crystal & symmetry & system & method & remark & result & experiment \\
\hline
hexagonal Cd4 Se1 Te3 & P63mc & - & hybrid DFT (HSE06) & - & calculated energy band gap 1.48 eV & - \\
2H-SnS2 & - & - & r2SCAN+D4 & - & bulk modulus B_0 34 GPa & bulk modulus = 27.9 GPa \\
monoclinic LaTe2 (lanthanum telluride) & C2/m & - & DFT (r2SCAN) & - & heat of formation -1.57 eV atom⁻¹ & - \\
hexagonal AgF (silver fluoride) & P63/mmc & - & DFT (r2SCAN) & - & density ρ 5.90 g/cm³; atomisation energy per atom 2.94 eV atom⁻¹ & AgF (Fm-3m): density = 7.076 g/cm³ (293 K); AgF (NaCl type, Fm-3m): cohesive energy = 135.5 kcal/mol \\
monoclinic Br7 Cu2 H4 Mg2 N1 & Pc & - & DFT (r2SCAN) & - & density ρ 3.51 g/cm³; ΔE vs. competing phases 45 meV per atom; atomisation energy per atom 3.08 eV atom⁻¹ & - \\
monoclinic As2 Ca8 S5 & P21/c & (11-1) facet & DFT (r2SCAN) & may be polar & E_surf 0.67 J/m² & - \\
hexagonal AgIn8Al7O24 (silver indium aluminum oxide) & P-6m2 & - & r2SCANh & - & net magnetic moment μ 0.00 μB/atom & - \\
orthorhombic MgHf2O5 (magnesium hafnium oxide) & Cmcm & - & DFT (r2SCAN) & - & bulk modulus B_0 161 GPa & - \\